crystal & symmetry & system & functional & remark & net moment [μB per atom] \\
\hline
RuAuF6 & R-3m & - & HISS & - & 0.38 \\
TiVO4 & Pmc21 & - & r²SCAN-L & - & 0.17 \\
cubic Ti-Co-Mg compound Ti2CoMg & F-43m & - & PBEsol & doubtful: a reported test of magnetic order or of stability may not show what is said of it & 0.29 \\
tetragonal manganese phosphide Mn5P3 & I4/mcm & - & r2SCAN & - & 1.78 \\
tetragonal Fe-Sn compound Fe8Sn & I4/mmm & - & PBEsol & - & 2.00 \\
tetragonal barium iron tantalate & P4/mmm & +1.6% (001) biaxial strain, out-of-plane dimension fixed & BLYP & not the ground state & 0.44 \\
trigonal iron aluminum silicide Fe3Al2Si & P-3m1 & (0001) plane strained biaxially by +1% & TASK & doubtful & 0.20 \\
ZrMn6GaPb5 & P-6m2 & - & r2SCAN & not the ground state & 1.38 \\
hexagonal V-Au compound VAu3 & P63/mmc & - & HSE06 & - & 0.00 \\
tetragonal Hf-Ti-Zr-Ga compound HfTiZr4Ga4 & P4/m & - & r2SCAN & doubtful & 0.36 \\
hexagonal HCoOCl & P63mc & moments aligned in the same direction & PBEsol+SOC & - & 0.75 \\
monoclinic Co-Ir-Ni-Al compound Co2Ir3NiAl6 & Pm & same cell size and shape as Co2Cu3NiAl6 & PBEsol & - & 0.05 \\
rosiaite-type NiSb2O6 & P-31m & at 6 GPa & LDA & - & 0.22 \\
tetragonal manganese silver indium telluride MnAgIn2Te4 & I-42m & (001) plane strained biaxially by -1.5% & PBEsol & - & 0.52 \\
tetragonal W-Mo-Cu-Co compound W3MoCu2Co10 & P4/mmm & at p = 2.5 GPa & PBEsol & doubtful: a reported test of magnetic order or of stability may not show what is said of it & 0.13 \\
FeMnO3 & P21/m & at 8 GPa & MGGAC & - & 1.40 \\